{"compound": "bare Ru(0001) versus amorphous SiO2 with 4.1 OH per nm²", "system": "initial uptake of (1-ethyl-1,4-cyclohexadiene)(ethylbenzene)ruthenium after the inhibitor (dimethylamino)trimethylsilane (100 Pa; a full layer wherever it stays), precursor at 10 Pa", "method": "transition-state theory on optB88-vdW//r2SCAN+rVV10 (no better than guessing on published processes)", "remark": "r2SCAN+rVV10 missed its lab check on sticking probabilities; first steps on ideal surfaces, not a film's selectivity; one patch of a glass that a learned potential made; the limits are for a further step that takes 1 s or no time; the reference surface relaxed to a lower form; the slab has a lower form; this approach missed its lab check on selectivity; uptake on Ru(0001) is rough; uptake on SiO2 is rough", "minimum log10 ratio of the uptake rate on Ru(0001) to that on SiO2 at 150 °C": 13.9, "minimum log10 ratio of the uptake rate on Ru(0001) to that on SiO2 at 250 °C": 11.7, "upper bound for the uptake rate on Ru(0001) relative to that on SiO2, as log10, at 150 °C": 16.9, "upper bound for the uptake rate on Ru(0001) relative to that on SiO2, as log10, at 250 °C": 14.0}